First-principles data

HfZr4Zn (space group P4/mmm), biaxially strained by -1.5% in the (100) plane by r²SCAN -> DOS near EF (about ±0.2 eV) 1.200 states/eV per atom, elastic strain energy 4.352 meV per atom, average in-plane stress (tensile positive) -2.298 GPa
HfSnS4 (space group P2/m), on the lattice of SnPtS4 by rVV10 -> DOS near EF (about ±0.2 eV) 0.107 states/eV per atom